Computed values

Task: estimate the HSE06 result for barium yttrium oxide (BaY2O4) [No. 62].
Answer: calculated electronic band gap 4.84 eV

Task: estimate the r2SCAN+rVV10 result for GaAlBi2 [R3m].
Answer: calculated electronic band gap 0.00 eV